Simulation summary

At the r2SCAN+rVV10 with HSE06 band edges level, a film of hexagonal WSe2(0001) on rhombohedral MoS2(0001) shows a valence-band offset (WSe2 minus MoS2) of 0.685 eV and a conduction-band offset (WSe2 minus MoS2) of 0.689 eV. As measured, the interface of WSe2 with MoS2 has a valence band offset of 0.83 eV (WSe2's edge is the higher, monolayer heterobilayer with finite twist angle, at K, micro-XPS with STM/STS) and a conduction band offset of 0.76 eV (WSe2's edge is the higher, stacked monolayer heterobilayer).